Simulation summary

wurtzite GaN, iron–vacancy defect pair (Fe_{Ga}–V_{Ga}), charge -2, spin 3, about C1 symmetry, nucleus: Ga with 4 N at 1.92 to 1.96 Å, 5.54 Å from the atom with the most spin / DD-PBE0 on HSE06 geometries / ⁶⁹Ga quadrupole coupling constant 14.0 MHz / spin density integrated over the atom's Voronoi cell -0.005 electrons